α-quartz silicon dioxide in P3₂21, No. 154, defect pair of an aluminum atom occupying a silicon lattice site and an oxygen vacancy, charge 0, spin 1/2, about C1 symmetry, nucleus: O with 2 Si at 1.61 to 1.63 Å, 1.61 Å from the atom with the most spin by HSE06 (remark: this charge is never the stable one) -> ¹⁷O isotropic hyperfine coupling constant -65.5 MHz, anisotropic ¹⁷O hyperfine coupling constant b (A∥ = a + 2b) -5.96 MHz, quadrupolar coupling constant χ of oxygen-17 -5.74 MHz, quadrupolar asymmetry parameter η_Q 0.26, spin density integrated over the atom's Voronoi cell 0.042 electrons, s-orbital spin population in the atom's PAW sphere 0.007 electrons
baddeleyite-type hafnia, arsenic atom occupying a hafnium lattice site, charge -2, spin 1/2, about C1 symmetry, nucleus: O with 3 Hf at 2.04 to 2.14 Å, 3.31 Å from the atom with the most spin by PBEsol on HSE06 geometries (remark: this charge is never the stable one) -> ¹⁷O isotropic hyperfine coupling constant -12.5 MHz, anisotropic ¹⁷O hyperfine coupling constant b (A∥ = a + 2b) -2.95 MHz, quadrupolar coupling constant χ of oxygen-17 0.66 MHz, spin density integrated over the atom's Voronoi cell 0.038 electrons
α-aluminum oxide, defect pair of an oxygen interstitial and an oxygen interstitial, charge +2, spin 1, about C1 symmetry, nucleus: O with 3 Al at 1.86 to 2.16 Å and 1 O at 2.07 Å, with the most spin by DD-PBE0 on HSE06 geometries -> ¹⁷O isotropic hyperfine coupling constant -30.0 MHz, anisotropic ¹⁷O hyperfine coupling constant b (A∥ = a + 2b) -57.2 MHz, quadrupolar coupling constant χ of oxygen-17 -11.3 MHz, spin density integrated over the atom's Voronoi cell 0.716 electrons
HfZrO4 in Pc, Al on Zr's site, polar orthorhombic phase, Hf and Zr in alternate (001) planes, charge +1, spin 1, about C1 symmetry, nucleus: O with 2 Hf at 2.02 to 2.21 Å and 1 Zr at 2.15 Å, 2.65 Å from the atom with the most spin by r2SCAN on HSE06 geometries (remark: a lower, rearranged state exists; in a test radical the isotropic part was over 25% off the all-electron value) -> ¹⁷O isotropic hyperfine coupling constant -6.57 MHz, anisotropic ¹⁷O hyperfine coupling constant b (A∥ = a + 2b) -6.44 MHz
bixbyite indium(III) oxide in Ia3̄, No. 206, iron atom occupying an indium lattice site, charge +1, spin 2, on the In site with 6 O at a mean 2.19 Å, about C2 symmetry, nucleus: O with 1 Fe at 2.03 Å and 3 In at 2.17 to 2.24 Å, 2.03 Å from the atom with the most spin, mean of 2 alike by PBEsol on HSE06 geometries -> ¹⁷O isotropic hyperfine coupling constant -3.18 MHz, anisotropic ¹⁷O hyperfine coupling constant b (A∥ = a + 2b) 0.23 MHz, quadrupolar coupling constant χ of oxygen-17 -2.30 MHz, spin density integrated over the atom's Voronoi cell 0.019 electrons
monoclinic zirconium dioxide, interstitial carbon, charge -1, spin 1/2, about C1 symmetry, nucleus: O with 4 Zr at 2.16 to 2.31 Å, 2.69 Å from the atom with the most spin by DD-PBE0 on HSE06 geometries (remark: this charge is never the stable one) -> ¹⁷O isotropic hyperfine coupling constant -19.1 MHz, anisotropic ¹⁷O hyperfine coupling constant b (A∥ = a + 2b) -5.80 MHz, quadrupolar coupling constant χ of oxygen-17 0.87 MHz, spin density integrated over the atom's Voronoi cell 0.042 electrons
cassiterite (stannic oxide), silicon atom occupying a tin lattice site, charge +1, spin 1/2, about C2v symmetry, nucleus: O with 1 Si at 1.82 Å and 2 Sn at 2.12 to 2.14 Å, 2.64 Å from the atom with the most spin, mean of 4 alike by r2SCAN on HSE06 geometries (remark: in a test radical the isotropic part was over 25% off the all-electron value) -> ¹⁷O isotropic hyperfine coupling constant -5.22 MHz, anisotropic ¹⁷O hyperfine coupling constant b (A∥ = a + 2b) -8.11 MHz
anatase TiO2 in I41/amd, N on O's site, charge +2, spin 1/2, about Cs symmetry, nucleus: O with 1 N at 1.37 Å and 2 Ti at 1.96 to 2.09 Å, 1.37 Å from the atom with the most spin by DD-PBE0 on HSE06 geometries (remark: this charge is never the stable one) -> ¹⁷O isotropic hyperfine coupling constant -24.5 MHz, anisotropic ¹⁷O hyperfine coupling constant b (A∥ = a + 2b) -48.2 MHz, quadrupolar coupling constant χ of oxygen-17 -9.86 MHz, spin density integrated over the atom's Voronoi cell 0.266 electrons
zinc(II) oxide (ZnO), defect pair of a fluorine atom occupying an oxygen lattice site and a zinc vacancy, charge 0, spin 1/2, about C1 symmetry, nucleus: O with 4 Zn at 1.95 to 1.99 Å, 3.01 Å from the atom with the most spin by r2SCAN on HSE06 geometries (remark: in a test radical the isotropic part was over 25% off the all-electron value) -> ¹⁷O isotropic hyperfine coupling constant -4.45 MHz, anisotropic ¹⁷O hyperfine coupling constant b (A∥ = a + 2b) -7.41 MHz
IGZO (InGaZnO₄) in P2/m, No. 10, defect pair of an aluminum atom occupying a gallium lattice site and antisite zinc on the gallium sublattice, Ga and Zn ordered in rows, charge 0, spin 1/2, about Cs symmetry, nucleus: O with 1 Al at 1.84 Å and 2 Zn at 2.09 to 2.10 Å, with the most spin by HSE06 -> ¹⁷O isotropic hyperfine coupling constant -52.6 MHz, anisotropic ¹⁷O hyperfine coupling constant b (A∥ = a + 2b) -118 MHz, quadrupolar coupling constant χ of oxygen-17 -12.3 MHz, quadrupolar asymmetry parameter η_Q 0.08, spin density integrated over the atom's Voronoi cell 0.763 electrons, s-orbital spin population in the atom's PAW sphere 0.012 electrons
β-Si3N4 in P63/m, Mg on Si's site next to O on N's site, charge 0, spin 1/2, on the N site with 3 Si at a mean 1.74 Å, about C1 symmetry, nucleus: O with 2 Si at 1.68 to 1.70 Å and 1 Mg at 1.96 Å, part of the defect, 3.2 Å from the atom with the most spin by HSE06 -> ¹⁷O isotropic hyperfine coupling constant 1.57 MHz, anisotropic ¹⁷O hyperfine coupling constant b (A∥ = a + 2b) -0.23 MHz, quadrupolar coupling constant χ of oxygen-17 -5.32 MHz, quadrupolar asymmetry parameter η_Q 0.51, spin density integrated over the atom's Voronoi cell -0.001 electrons
rutile GeO2 in P42/mnm, vacancy of Ge, charge 0, spin 1, about Cs symmetry, nucleus: O with 1 O at 1.23 Å and 2 Ge at 2.13 to 2.17 Å, 1.23 Å from the atom with the most spin by PBEsol on HSE06 geometries (remark: a lower, rearranged state exists; the state is in doubt; the ground state is unsure) -> ¹⁷O isotropic hyperfine coupling constant -7.70 MHz, anisotropic ¹⁷O hyperfine coupling constant b (A∥ = a + 2b) 20.7 MHz, quadrupolar coupling constant χ of oxygen-17 -11.4 MHz, spin density integrated over the atom's Voronoi cell 0.465 electrons
β-gallium(III) oxide in C2/m, No. 12, nickel atom occupying a gallium lattice site, charge -1, spin 1, on the Ga site with 6 O at a mean 2.00 Å, about Cs symmetry, nucleus: O with 2 Ga at 1.80 to 1.90 Å and 1 Ni at 2.03 Å, 2.03 Å from the atom with the most spin, mean of 2 alike by DD-PBE0 on HSE06 geometries -> ¹⁷O isotropic hyperfine coupling constant -22.8 MHz, anisotropic ¹⁷O hyperfine coupling constant b (A∥ = a + 2b) -4.46 MHz, quadrupolar coupling constant χ of oxygen-17 4.62 MHz, spin density integrated over the atom's Voronoi cell 0.041 electrons